Ba3Nb2MoO9 (P-3m1)
functional: r²SCAN
mean combined spin moment of each Mo atom and the polarization it induces: 1.99 μB

CaCoTeO6 (C2)
functional: r²SCAN+U
mean combined spin moment of each Co atom and the polarization it induces: 1 μB

Rb2NiFeSe4 (Fddd)
functional: r²SCAN
mean combined spin moment of each Fe atom and the polarization it induces: 2 μB

KNiCl3 (P63/mmc)
functional: r²SCAN+U
mean combined spin moment of each Ni atom and the polarization it induces: 2 μB

ordered Rb0.5Li0.5OsO4 (C2/m)
functional: r²SCAN
mean combined spin moment of each Os atom and the polarization it induces: 1 μB

Mg14CoFeO16 (P4/mmm)
functional: r²SCAN
mean combined spin moment of each Co atom and the polarization it induces: 2.94 μB
mean combined spin moment of each Fe atom and the polarization it induces: 3.94 μB

filled skutterudite BaCo4Sb12
functional: r²SCAN
mean combined spin moment of each Co atom and the polarization it induces: 0.50 μB

C6H8FeKN3O10 (P2/c)
functional: r²SCAN+U+rVV10
mean combined spin moment of each Fe atom and the polarization it induces: 4 μB

double perovskite LiNd2OsO6
functional: r²SCAN
mean combined spin moment of each Os atom and the polarization it induces: 3 μB

TaCo2Au (P4/mmm)
functional: r²SCAN
remark: With all its spins parallel, the crystal lies 74 meV per spin above this order in r2SCAN, which is far less than in the model. So its spins don't follow the model, and none of these values can be relied on
mean combined spin moment of each Co atom and the polarization it induces: 0.98 μB

CuCrHfS4 (P2/m)
functional: r²SCAN
mean combined spin moment of each Cr atom and the polarization it induces: 3 μB

Sr2RhO4 (I4/mmm)
functional: r²SCAN
mean combined spin moment of each Rh atom and the polarization it induces: 1.07 μB